Simulation summary

•Ge≡Ge3 defect near the GeO₂/Ge(001) interface, 1.5 Å into the Ge from interface 2, total charge 0, reaction: Ge-H + H′2 → Ge-H′ + HH′ | HSE06 + transition-state theory with a kT/h prefactor (remark: one path at one site in one model; more than one step, with one saddle converged; not checked against measurements) | log₁₀ of the forward reaction rate (s⁻¹) including zero-point energy at 125 °C: -11.1 | log₁₀ of the forward reaction rate (s⁻¹) including zero-point energy at 400 °C: -1.0 | zero-point-corrected log10 of the reverse reaction rate in s⁻¹ at 125 °C: -10.9 | zero-point-corrected log10 of the reverse reaction rate in s⁻¹ at 400 °C: -0.9
regular Al-O bond near the interface of amorphous Al₂O₃ on monolayer WSe₂, 1.8 Å into the amorphous Al2O3 from interface 1, total charge 0, reaction: among the atoms of Al-O + H2, a step that breaks Al-O and H-H and forms Al-H, Al-O and O-H | HISS + transition-state theory with a kT/h prefactor (remark: one path at one site in one model; a more direct path may be much lower; an end point may not be fully relaxed; not checked against measurements) | log₁₀ of the forward reaction rate (s⁻¹) including zero-point energy at 125 °C: -4.5 | log₁₀ of the forward reaction rate (s⁻¹) including zero-point energy at 400 °C: 2.8